First-principles data

formula	system	method	remark	result
otherwise H-covered Si(001)-2×1	band of the bend of SiH bonded to Cl and two Si (the higher in wavenumber of 2 such; one mode per cell) at the reacting site before the step Cl* + H* → HCl(g) (with both atoms from the first of two neighbouring top atoms that aren't dimerised (SiH-Cl and SiH-H); each site atom also has an outer H), 2.4 nm² cell	GGA-PBEsol	not checked against measurements; rough, from few k-points	sum of the two in-plane components of the infrared intensity per cell 2.6 km/mol
amorphous SiO$_2$ slab bearing 4.1 OH per square nanometer of surface	band of the Si-O stretch of OH bonded to Si (mixed with the motion of the slab's own bonds; 4 modes per cell) at the reacting site before the step O-H* + SiMe3(NMe2) → O-SiMe2(NMe2)* + CH4, lateral cell size 1.5 nm²	r²SCAN+rVV10	not checked against measurements; one small patch, and a learned potential made the glass	integrated IR absorption intensity per cell, polarised along the surface normal 270 km/mol